We ran ωB97X-D3(BJ) on gaseous Ti(MeCp)F3⁻ (doublet, anion of: trifluoro(methylcyclopentadienyl)titanium) and found that its smallest F-Ti-MeCp angle is 109 degrees and its largest F-Ti-MeCp angle is 126 degrees.